[PBE] SiSn [P3m1], neutral Si-on-Sn antisite (next to 4 Sn), 24-atom cell: mean density of states in a window of roughly ±0.4 eV centred on E_F = 0.130 states/eV per atom